DFT results

With SevenNet-l3i5 (machine-learned potential), we obtain for cubic SrTiO3 (Pm-3m) (started as Pmmm) an E − E(P4mm) of 1.18 meV per atom.